amorphous InGaZnO4 of low density (4.75 g/cm³), O atom (bonded to 1 In, 1 Ga and 1 Zn; 2.51 Å from the defect) at interstitial H (charge +1; as a hydroxyl; nearest metals Ga at 2.6 Å, In at 2.8 Å, Ga at 2.9 Å, Zn at 3.0 Å and Zn at 3.4 Å)
functional: DFT (r2SCAN)
remark: such values missed their lab check; a learned potential made the glass
electric quadrupole coupling constant C_Q of the O-17 nucleus: 3.77 MHz
asymmetry ηQ of the quadrupole coupling tensor: 0.74